First-principles data

Formula; Case; Functional; Remark; Result
hydroxylated α-cristobalite SiO2(101) (single silanols, 4.9 OH/nm²); "surface O atom (bonded to H, and to Xe of the adsorbate; accepting an H bond from O, donating an H bond to O; 1.4 Å above the adsorbate-free surface's top heavy atom) beside reacted XeF2 (split into FHOXe (with OH from the slab, with no bond to the surface) and F (on Si)), surface concentration Γ = 0.61 nm⁻²"; PBEsol ΔSCF on r2SCAN+rVV10 geometries; "its lab check passed, but had no case like this; other products may be lower"; "O 1s core-level binding energy (CLBE, from the surface's pre-adsorption vacuum level, aligned to one measured peak) 537.61 eV; XPS chemical shift of O 1s from the substrate component -0.33 eV"
bare monoclinic HfO2(001); "surface O atom (bonded to 2 Hf, and to Al of the adsorbate; 0.1 Å above the adsorbate-free surface's top heavy atom; O-Hf 1.98 to 2.45 Å, O-adsorbate Al 1.78 Å) beside reacted AlMe3 (split into C2H6Al (on Hf and O) and CH3 (on Hf)), coverage 0.95 per nm²"; PBEsol ΔSCF on r2SCAN+rVV10 geometries; "its lab check passed, but had no case like this; the surface is metastable, as it has a lower form; other products may be lower"; "O 1s core-level binding energy (CLBE, from the surface's pre-adsorption vacuum level, aligned to one measured peak) 535.77 eV; XPS chemical shift of O 1s from the substrate component -0.41 eV"
pristine (010) facet of Pnma NiSi (smallest lattice constant b); "O atom (in C5CrO5; bonded to C; one of 4 alike) of reacted Cr(CO)6 (split into C5CrO5 (on Ni and Si) and CO (on Ni)), surface concentration Γ = 0.89 nm⁻²"; r2SCAN ΔSCF on r2SCAN+rVV10 geometries; "its lab check passed, but had no case like this; the thin slab distorts; the surface is metastable, as it has a lower form; other products may be lower"; binding energy E_b of the oxygen 1s level with respect to the Fermi energy after calibration to one experimental line 532.52 eV
OH-terminated amorphous Al2O3 (7.2 OH nm⁻²); "surface O atom (bonded to 3 Al; accepting an H bond from O; 2.9 Å below the adsorbate-free surface's top heavy atom) beside intact adsorbed SiMeCl3, surface concentration Γ = 0.90 nm⁻²"; HSE06 ΔSCF on r2SCAN+rVV10 geometries; "its lab check passed, but had no case like this; one small patch, and a learned potential made the glass; the surface is metastable, as it has a lower form; at best metastable, as a reacted form is lower; a bond of the surface opens"; "O 1s core-level binding energy (CLBE, from the surface's pre-adsorption vacuum level, aligned to one measured peak) 535.93 eV; XPS chemical shift of O 1s from the substrate component -0.06 eV"
Si(110):H with a single H on every topmost Si atom; "O atom (in C2H5O2; bonded to H and C) of reacted acetic acid (turned into C2H5O2 (with H from the slab, on Si)), surface concentration Γ = 0.80 nm⁻²"; r2SCAN ΔSCF on r2SCAN+rVV10 geometries; other products may be lower; O 1s core-level binding energy (CLBE, from the surface's pre-adsorption vacuum level, aligned to one measured peak) 537.60 eV
hydroxyl-covered monoclinic ZrO2(-111) with a bridging OH density of 4.5 × 10¹⁴ cm⁻²; "surface O atom (bonded to 2 Zr, and to Hf of the adsorbate; 0.3 Å below the adsorbate-free surface's top heavy atom) beside the adsorbed product of the step O-H* + HfCl4 → O-HfCl3* + HCl, surface concentration Γ = 0.75 nm⁻²"; PBEsol ΔSCF on r2SCAN+rVV10 geometries; "its lab check passed, but had no case like this; the product may have lower forms"; "O 1s core-level binding energy (CLBE, from the surface's pre-adsorption vacuum level, aligned to one measured peak) 534.55 eV; XPS chemical shift of O 1s from the substrate component -0.28 eV"
bare a-InGaZnO4; "O atom (in C5HF6O2; bonded to C, and to Zn of the surface) of reacted hexafluoroacetylacetone (enol) (split into C5HF6O2 (on In and Zn) and H (on O)), surface concentration Γ = 0.86 nm⁻²"; PBEsol ΔSCF on r2SCAN+rVV10 geometries; "its lab check passed, but had no case like this; one small patch, and a learned potential made the glass; other products may be lower"; "O 1s core-level binding energy (CLBE, from the surface's pre-adsorption vacuum level, aligned to one measured peak) 538.18 eV; XPS chemical shift of O 1s from the substrate component 2.09 eV"
H-covered Ru(0001) (θ = 1 ML, fcc sites); "O atom (in HO2; bonded to H and O, and to Ru of the surface) of reacted O2 (turned into HO2 (with H from the slab, on Ru)), surface concentration Γ = 0.99 nm⁻²"; RPBE ΔSCF on r2SCAN+rVV10 geometries; other products may be lower; binding energy E_b of the oxygen 1s level with respect to the Fermi energy after calibration to one experimental line 532.17 eV